Task: estimate the HSE06 result for substitutional silicon on the titanium site in rutile (titanium dioxide).
Answer: highest stable charge state 2 e and lowest stable charge state 0.00 e

Task: estimate the HSE06 result for Ca on Hf's site in HfO2 in Pca21 (remark: a further charge may be stable).
Answer: highest stable charge state 0.00 e and lowest stable charge state -2 e

Task: estimate the HSE06 result for fluorine in an interstitial position in CuAu-ordered GaAlAs2 in P-4m2, no. 115 (chemically ordered alloy) (remark: a lower state may be missing; this method missed its lab check).
Answer: highest stable charge state 1 e and lowest stable charge state -1 e

Task: estimate the HSE06 result for substitutional iodine on the carbon site in 3C-silicon carbide in F-43m, no. 216 (remark: a further charge may be stable).
Answer: highest stable charge state 3 e and lowest stable charge state 0.00 e